Simulation summary

r²SCAN+U+rVV10 gives Br6Cl2Fe2Pd [#147] an avg. Bader charge (Fe) of 1.45 e, an avg. Bader charge (Pd) of 0.67 e, an avg. Bader charge (Br) of -0.42 e and an avg. Bader charge (Cl) of -0.52 e. r²SCAN+rVV10 predicts that BrOTl3 [#194] has an avg. Bader charge (Tl) of 0.63 e, an avg. Bader charge (O) of -1.18 e and an avg. Bader charge (Br) of -0.69 e. r²SCAN+rVV10 gives C12H7FeNO3S3 [P21] an avg. Bader charge (N) of -1.24 e, an avg. Bader charge (H) of 0.07 e, an avg. Bader charge (Fe) of 0.91 e, an avg. Bader charge (C) of 0.24 e, an avg. Bader charge (O) of -1.20 e and an avg. Bader charge (S) of 0.17 e. r²SCAN+rVV10 predicts that Br8Cs3K4Rb [#166] has an avg. Bader charge (Cs) of 0.82 e, an avg. Bader charge (Rb) of 0.84 e, an avg. Bader charge (K) of 0.84 e and an avg. Bader charge (Br) of -0.84 e. r2SCAN meta-GGA predicts that LaNi5Si2 [#71] has an avg. Bader charge (La) of 1.48 e, an avg. Bader charge (Ni) of -0.38 e and an avg. Bader charge (Si) of 0.20 e. r2SCAN meta-GGA gives LiBaTl4 [Cmcm] an avg. Bader charge (Li) of 0.85 e, an avg. Bader charge (Ba) of 1.21 e and an avg. Bader charge (Tl) of -0.51 e. r2SCAN meta-GGA predicts that PtCu6Zn [P4/mmm] has an avg. Bader charge (Pt) of -0.74 e, an avg. Bader charge (Cu) of 0.08 e and an avg. Bader charge (Zn) of 0.26 e. r²SCAN+rVV10 gives BaLa5Se8 [I-4] an avg. Bader charge (Ba) of 1.36 e, an avg. Bader charge (La) of 1.78 e and an avg. Bader charge (Se) of -1.28 e. r2SCAN meta-GGA gives B2GeMg2Ni5 [#127] an avg. Bader charge (Mg) of 1.63 e, an avg. Bader charge (Ni) of -0.42 e, an avg. Bader charge (Ge) of -0.18 e and an avg. Bader charge (B) of -0.48 e. r²SCAN+rVV10 predicts that BrCl2Y2 [#12] has an avg. Bader charge (Br) of -0.75 e and an avg. Bader charge (Cl) of -0.81 e. r2SCAN meta-GGA predicts that CCl2O3Pb2 [#127] has an avg. Bader charge (Pb) of 1.46 e, an avg. Bader charge (C) of 2.36 e, an avg. Bader charge (O) of -1.28 e and an avg. Bader charge (Cl) of -0.72 e. r²SCAN+rVV10 gives AgInTeSe [Cc] an avg. Bader charge (Ag) of 0.24 e, an avg. Bader charge (In) of 0.99 e, an avg. Bader charge (Te) of -0.49 e and an avg. Bader charge (Se) of -0.73 e.